Calculated properties

[DFT-PBEsol] CaCu6Ge2 (P4/mmm): mean atomic volume = 14.5 Å^3/atom